At the r2SCAN+rVV10 level, BiF5 in I4/m, #87 shows a m*_DOS (electrons) of 0.93 m₀, a Nc at room temperature of 2.2e+19 per cm³, an effective mass of a hole (m*h) of 11 m₀, a mdh* of 20 m₀, a valence-band effective DOS at room temperature of 2.2e+21 per cm³ and an energy offset between the first and second valence bands of 0.08 eV.
According to r2SCAN, Ni3AuP8 in R-3, #148 has a modulus of rigidity (G) of 101 GPa, an elastic modulus of 246 GPa, a Poisson ratio (ν) of 0.22, a density of 5.99 g/cc, an incompressibility K of 147 GPa and an elastic anisotropy (universal index) of 0.52.